Calculated properties

Task: estimate the r2SCAN+D3(BJ) result for the (100) surface of Sr2HfSnO6 (I4/m) (11.3 Å film).
Answer: VBM depth below vacuum 6.33 eV